DFT results

At the r²SCAN level, wolframite-type indium vanadate shows a formation energy from the elements of -2.22 eV per atom.